First-principles data

V_Ge near the interface of HfO2-capped SiO2 on Si0.75Ge0.25(001) strained to Si, 3.1 Å from interface 4 toward the Si0.75Ge0.25 bulk, bottom (001) Si0.75Ge0.25/SiO2 boundary, bonds to 2 Ge + 2 Si by HISS (remark: one site in one model; shallow levels aren't counted) -> most stable defect charge state with the Fermi energy at the valence-band maximum of Si0.75Ge0.25 1 e, q(E_F = E_CBM), Si0.75Ge0.25 -2 e
interstitial oxygen near the interfaces of a Hf0.5Zr0.5O2/SiO2 bilayer dielectric on Si(001), 1.5 Å into the amorphous SiO2 from interface 3, the second interface of SiO2 with Hf0.5Zr0.5O2, bonded to 1 O + 1 Si at charge 0, bonded to 2 Si at charge -2 by HISS (remark: one site in one model; not converged with the cell's size; the same calculation in HSE06 missed its lab check) -> effective U for charge state -1 -1.32 eV
interstitial W in amorphous LaAlO3, defect charge +5, E_F at mid-gap, mean over cells (lowest-energy site in each) by r2SCAN+rVV10 on r2SCAN geometries (remark: not checked against measurements; a learned potential made the glass) -> insertion energy relative to bulk W 1.54 eV, insertion energy relative to an isolated W atom -6.82 eV
boron nitride (BN) (F-43m, no. 216), boron antisite on the nitrogen site, charge 0, spin 1, about Cs symmetry, nucleus: B with 4 N at 1.56 to 1.57 Å, 3.97 Å from the atom with the most spin, mean of 4 alike by r2SCAN on HSE06 geometries (remark: the ground state is unsure; in a test radical the isotropic part was over 25% off the all-electron value) -> ¹¹B Fermi contact term A_iso 5.11 MHz, A_dip(¹¹B) (A∥ = A_iso + 2A_dip) 1.13 MHz
α-cristobalite SiO2(101) with a single-silanol density of 4.9 nm⁻², band of the N-Si stretch of SiH bonded to two N and O (mixed with the symmetric N-C stretch of CH3 bonded to N; one mode per cell) at the reacting site after the step Hf-O-H* + SiH(NMe2)3 → Hf-O-SiH(NMe2)2* + HNMe2 (earlier: HfCl4 binds at O-H and loses Cl as HCl, then H2O replaces the grafted group's Cl with OH, releasing HCl (three times)), cell area 1.6 nm² by r2SCAN+rVV10 (remark: such values missed their lab check in r2SCAN+rVV10; the product may have lower forms) -> harmonic vibrational frequency 610 cm⁻¹, harmonic wavenumber with deuterium substituted for hydrogen 554 cm⁻¹
fluorine-terminated silicon (111) with one fluorine atom on each outermost silicon atom, B atom (in BCl2; bonded to 2 Cl, and to F of the surface) of reacted BCl3 (split into BCl2F (with F from the slab, with no bond to the surface) and Cl (on Si)), θ = 0.87 nm⁻² by r2SCAN on r2SCAN+rVV10 geometries (remark: an idealized termination; other products may be lower) -> B Bader charge (ground state) 2.21 e, Bader atomic charge q(B) in the core-hole final state, hole charge counted 1.24 e, change in adsorbate Bader electron population from the ground state to the core-hole state (overestimates electron transfer) 0.34
HfZrO4 (Pc), F on O's site next to La on Zr's site, an ordered alloy, in its lowest form at each charge by hybrid DFT (HSE06) (remark: not checked against measurements) -> lowest eigenvalue of the elastic dipole tensor in charge state 0 (positive for lattice expansion) 14.9 eV, P_2 (q = 0), elastic dipole tensor eigenvalue with P_1 ≤ P_2 ≤ P_3 (positive for expansion) 16.1 eV, largest eigenvalue of the defect force-dipole tensor at charge 0 (positive when the defect expands the lattice) 23.7 eV
Ar at the coincidence interface of Cu(111) with N-terminated TiN(111), one solute atom per 0.66 nm², matched at 4:3 surface cells, rotated by 30°, TiN strained by -2.4% and -2.4% by DFT (r2SCAN) (remark: not checked against measurements; an idealized interface, with no sites tried inside the TiN) -> ΔE_seg for the most stable segregation site, bulk Cu substitutional reference (negative = attractive) -0.76 eV
O interstitial in an amorphous In-Zn mixed oxide (In:Zn = 2:1 by moles of metal), at a site where it rests at charge 0 as a peroxide ion, with O bonded to In at 2.16 Å, In at 2.36 Å, In at 2.43 Å, In at 2.57 Å, and O bonded to In at 2.20 Å, In at 2.31 Å by HISS (remark: a learned potential made the glass; not checked against measurements, and a related check on crystals missed; a single hole may be bound too weakly; one site in one model; a lower form of another sort isn't counted) -> (−1/−2) level's depth below the conduction band minimum 1.50 eV, (−1/−2) level relative to the valence band maximum 1.27 eV
monoclinic hafnium(IV) oxide (P21/c, no. 14), tellurium incorporated on the oxygen sublattice, charge -1, spin 1/2, on the O site with 3 Hf at a mean 2.08 Å, about C1 symmetry, nucleus: O with 4 Hf at 2.10 to 2.27 Å, 2.1 Å from the atom with the most spin by DD-PBE0 on HSE06 geometries -> isotropic part of the ¹⁷O hyperfine tensor 1.38 MHz, electron–nuclear dipolar coupling constant T for ¹⁷O (A∥ = A_iso + 2T) -6.79 MHz, ¹⁷O quadrupole coupling constant -0.52 MHz, Voronoi spin population of the atom 0.077 electrons
cubic scandium sesquioxide (Ia-3, no. 206), tungsten hopping between interstitial positions, path: the lowest for long-range travel, charge +2 by DFT (r2SCAN) (remark: not checked against measurements) -> migration energy ΔE_m 2.75 eV, migration volume ΔV_m = ∂E_m/∂P -1.8 Å3
NbF5 adsorbed on Si-terminated NbSi2(10-12) precovered with 16.9 Nb per nm², surface cell area 1.53 nm² by optB88-vdW//rev-vdW-DF2 (remark: the same calculation in rev-vdW-DF2 missed its lab check on clean surfaces; the surface itself rearranges; an adsorbed state may be short-lived; it may split as it lands; the layer has a lower arrangement that the search missed; the layer is metastable) -> binding energy to the surface (negative if bound) -5.21 eV
4H-carborundum, complex formed by magnesium incorporated on the silicon sublattice and a silicon antisite on the carbon site, C(k) and Si(k) sites, spin moment 1 μB in the +1 charge state and 0 μB in the 0 charge state, with the +1 state in a metastable geometry by hybrid DFT (HSE06) (remark: one charge is never the lowest (negative U); such values missed their lab check) -> photoluminescence linewidth at 0 K for recombination of a conduction-band electron with the defect in charge state +1 0.32 eV
intermediate in the aqueous cleavage of the Si-C bond of SiF3-CH2Si(OH)3 (a cluster model of SiC or SiCO) by water, 3 further explicit waters, in pure water, associative path; at this point: adduct by B3LYP-D4/C-PCM -> r(Si–C_leaving) 1.862 Å, internuclear separation R(Si–O) of the new bond 1.752 Å, angle between the newly formed bond and the leaving-group bond 120 deg
aqueous cleavage of the Si-N bond of SiCl(OH)2-NHSiH3 (a cluster model of nitride with leftover Cl) by F⁻ with NH4⁺, reactants plus 3 explicit H2O, preformed etchant complex conc. 1 M, associative mechanism by LC-ωPBE-D3(BJ)/SMD//B3LYP-D4 (remark: this method missed its lab check) -> ΔG_RC relative to isolated reactants (T = 25 °C) 8.3 kJ mol⁻¹, relative Gibbs energy of TS1 (Si-F formation, 25 °C, separated reactants taken as zero) 34.2 kJ mol⁻¹, Gibbs energy change from the separated reactants to the first intermediate (adduct) at 25 °C -5.2 kJ mol⁻¹, Gibbs energy ΔG of transition state 2 (transfer of hydrogen) relative to the infinitely separated reactants at 25 °C 53.3 kJ mol⁻¹, Gibbs free energy change from the separated reactants to the second intermediate, an adduct, at 25 °C 18.5 kJ mol⁻¹, free energy of the third activated complex (H transfer) relative to the sum of the individual reactant free energies at 25 °C 23.1 kJ mol⁻¹
rhombohedral lanthanum aluminium oxide, erbium incorporated on the aluminum sublattice by hybrid DFT (HSE06) -> photoluminescence linewidth at room temperature for recombination of a conduction-band electron with the defect in charge state +1 0.72 eV
TaSi2 (P6222), free-standing 0.87 nm diameter [0001] nanowire, 27 atoms per repeat, as Ta9Si18, 300 K, current along the wire by DFT (r2SCAN) (remark: not checked against measurements; partly reconstructed from the ideal cut; magnetic here, unlike the bulk, perhaps spuriously) -> G_ball 1.55 G₀, ballistic electrical conductance divided by cross-section area 0.201 ×10¹⁵ S/m², (G_bal/A)/(G_bal/A)_bulk 0.604, σ/σ_bulk in the constant relaxation time approximation with τ = τ_bulk 0.215, G↑/(G↑ + G↓) in the ballistic limit (↑ = majority spin) 43 %
HCOOH* decomposition to CHOH* and O* on the (111) face of iridium carrying 3.1 acetylacetonate groups per square nanometer, 1.61 nm² cell, acac: acetylacetonate by rev-vdW-DF2 (remark: the layer has a lower arrangement that the search missed; counts from the reactant's rearranged layer; the top may be too high, as its layer is in a higher form than the reactant's; the search may have missed a lower arrangement of the layer) -> O–C distance in the transition state, breaking bond 2.14 Å, TS imaginary mode frequency with a frozen slab (absolute value) 276 cm⁻¹, Q_ads^TS (Bader, net) -0.68 e, ZPE difference between transition state and initial state -0.04 eV
Sr-doped tetragonal (P42/nmc) Hf0.5Zr0.5O2 with Sr on 3.12% of cation sites and compensating vacancies on 1.56% of O sites, lattice-matched to the polar phase's (111) plane under 0% biaxial strain, own minimum-energy orientation, cation disorder from a single Zr16Hf15SrO63 SQS by HSE06 on r2SCAN+rVV10 geometries (remark: not checked against measurements) -> ΔE_HOMO relative to the polar Pca2_1 film, aligned at the anions -0.02 eV, lowest unoccupied level relative to that of the polar Pca21 film, aligned at the anions 0.52 eV
hafnium metal (Hf) (P63/mmc, no. 194), boron at an interstitial site, B2H6 and H2 partial pressures of 1 bar each, compound formation neglected by r2SCAN+rVV10 on rescaled r2SCAN geometries (remark: the same calculation in r2SCAN missed its lab check on heats of solution; beyond the dilute limit, so only a formal value) -> base-10 logarithm of the solid solubility of boron at 100 °C in atoms per matrix atom 15.8, base-10 logarithm of the solid solubility of boron at 400 °C in atoms per matrix atom 11.1, base-10 logarithm of the solid solubility of boron at 800 °C in atoms per matrix atom 9.0
reaction SiH3N(CH3)2* → SiH2N(CH3)2* + H* on Si-terminated MnP-type RhSi(011) (axes b < a < c) precovered with 3.8 CH2CHCH2 per nm², surface cell area 1.58 nm² by RPBE//rev-vdW-DF2 (remark: the layer has a lower arrangement that the search missed; the layer rearranges into a higher form than its reference, and a lower one may exist; any barrier to entering the layer is left out) -> E_a,app (from the gas-phase reactant) 0.31 eV
lone Ag adatom on 3% biaxially compressed Ti(0001) by DFT-PBEsol (remark: the same calculation in r2SCAN+rVV10 missed its lab check on metal adatoms; a lower site may have been missed; the program warned about an electronic state; the clean slab's structure differs between functionals) -> adsorption energy referenced to the isolated gas-phase atom (negative if bound) -3.386 eV
adsorbate-free wurtzite-structure ZnO(10-10), ordered monolayer of the amine C18H39N (R-NH2 → RNH2*, R = octadecyl), surface density 4.47 molecules per nm², 3 in each cell by r2SCAN+rVV10 on rev-vdW-DF2 geometries (remark: this kind of calculation missed its lab check; such changes were mostly too negative) -> change in work function after coating, taken as the vacuum-level step with band bending neglected -2.57 eV
Pca2_1 Hf0.5Zr0.5O2(111) ferroelectric capacitor with Ir(111) electrodes under short-circuit boundary conditions, 6 cation planes thick, ordered alloy, fcc Ir strained to fit the film, abrupt single-domain model, polarization counted from cubic fluorite, with 1/2 O added and 1/2 H added for each outermost cation at its top interface, polarized toward the top interface by PBEsol on r2SCAN+rVV10 geometries (remark: the same calculation in HSE06 missed its lab check) -> electron SBH at the interface on the tail side of the polarization vector 1.93 eV, φ_Bn at the interface where P points from the film into the electrode 2.55 eV, hole barrier Φ_h at the interface with negative bound polarization charge 2.10 eV, hole barrier Φ_h at the interface with positive bound polarization charge 1.48 eV
aluminium nitride (AlN), complex formed by sulfur incorporated on the nitrogen sublattice and a vacant nitrogen site, charge -1, spin 1/2, about C1 symmetry, nucleus: Al with 2 N at 1.97 to 2.00 Å, 1 S at 2.33 Å and 1 Al at 2.45 Å, 2.81 Å from the atom with the most spin by hybrid DFT (HSE06) -> ²⁷Al nuclear quadrupole coupling constant (NQCC) -9.17 MHz, quadrupolar asymmetry parameter η_Q 0.70, Voronoi spin population of the atom 0.189 electrons, s-orbital spin population in the atom's PAW sphere -0.002 electrons, net p-electron spin within the atom's projector augmented-wave sphere 0.030 electrons, d contribution to the site's PAW-sphere spin magnetisation 0.022 electrons
GaSb (F-43m) at a substitutional Cd doping level of 5.5×10²⁰ cm⁻³ (Ga-site dopant fraction x = 3.12%), periodic doping, neutral charge state, lattice vectors held at pristine r2SCAN+rVV10 values, SOC off by DFT (r2SCAN) (remark: not checked against measurements) -> E_VBM − E_F 0.244 eV, energy difference between the conduction band edge and the Fermi level (E_c − E_F) 0.725 eV
interstitial C near the interface of SiO2 on 4H-SiC(11-20), 1.3 Å into the amorphous SiO2 from interface 2, bonded to 1 C + 1 H + 1 O + 1 Si at charge +2, bonded to 1 O + 2 Si at charge -2 by hybrid DFT (HSE06) (remark: one site in one model; one charge is only metastable; includes a wider rearrangement of the stack; the defect moves or rebonds away from this site; this method missed its lab check) -> position of the 0/-1 charge transition level relative to the valence-band maximum of 4H-SiC 4.46 eV, (0/-1) level below E_C of 4H-SiC -1.32 eV, Fermi level above the amorphous SiO2 VBM at which charge states 0 and -1 have equal formation energy 6.59 eV, E_C − E_t (0/-1, a-SiO2) 0.88 eV, position of the 0/-2 charge transition level relative to the valence-band maximum of 4H-SiC 4.14 eV, (0/-2) level below E_C of 4H-SiC -1.01 eV
one Pt adatom at the triangular-microfaceted B step of the Mg(0001) surface by r2SCAN+rVV10 (remark: this method missed its lab check on barriers; the adatom is metastable, as it's lower once it enters or rearranges the surface) -> upper-terrace diffusion barrier (hopping) 0.231 eV, edge-diffusion activation barrier at the lower step edge (hop mechanism) 0.470 eV, step-edge crossing barrier for a downward hop, referenced to the adatom at the upper edge 0.756 eV, saddle-point energy for hopping down the step relative to the terrace-diffusion saddle point 0.526 eV
a single Cl adatom on Mo(211) by r2SCAN+rVV10 (remark: this method missed its lab check on barriers; the slab's magnetism may be an artefact) -> activation energy for adatom hopping along the easiest direction 0.517 eV, E_d (hopping, second easiest direction) 0.690 eV
0°-aligned (parallel) bilayer of CdCl2 on its sliding path from AbC–AbC to AbC–BcA stacking, stacking order: bottom → top, anions: uppercase by optB86b-vdW (remark: not checked against measurements; this method probably binds layers somewhat too strongly) -> interlayer binding energy in AbC AbC stacking 15.55 meV Å⁻², sliding barrier out of AbC AbC stacking 13.90 meV per unit cell, sliding barrier per unit area out of AbC AbC stacking 1.100 meV Å⁻², sliding barrier out of AbC BcA stacking 13.61 meV per unit cell
reaction Al(CH3CH(CH2)CH3)2(EtCp)* → Al(CH3CH(CH2)CH3)2* + (EtCp)* on Al-terminated RuAl(100) by harmonic transition-state theory on optB88-vdW//rev-vdW-DF2 (remark: the same calculation in rev-vdW-DF2 missed its lab check on barriers; an adsorbate's ring lies on the surface, and has nearly left its metal; no saddle, and the path may rise further) -> log10 of the forward rate constant in s⁻¹ at 200 °C 11.6, log10 of the forward rate constant in s⁻¹ at 300 °C 11.7, log10 of the forward rate constant in s⁻¹ at 400 °C 11.7
amorphous In-Ga-O with In:Ga = 1:1, O atom (bonded to 2 In and 1 Ga; 3.59 Å from the defect) at an O vacancy (charge +2; the missing O was bonded to 4 In; nearest metals In at 2.1 Å, In at 2.2 Å, In at 2.2 Å, In at 2.2 Å and Ga at 3.4 Å) by DFT (r2SCAN) (remark: not checked against measurements; a learned potential made the glass; without the cell's charged background, about 0.2 eV higher per unit of positive charge; with the core hole its sign may differ) -> initial-state O 1s core-level shift (CLS) from the mean O binding energy in the defect-free film -0.10 eV, defect-induced initial-state shift in the O 1s binding energy of the same atom 0.24 eV